First-principles data

Crystal & Symmetry & System & Functional & Remark & WF [eV] \\
\hline
yttrium vanadium germanide YVGe & P4/nmm & (100) surface, 5.8-Å-thick slab & LDA & doubtful & 3.81 \\
palladium gallium germanide Pd$_{8}$GaGe$_{2}$ & Immm & (001) surface, 5.8-Å-thick slab & r2SCAN+SOC & - & 4.98 \\